Computed values

Task: estimate the r2SCAN+rVV10, from the Fermi surface result for La3Ac3B2N7 in Cm, monoclinic.
Answer: mean plasma frequency 1.38 eV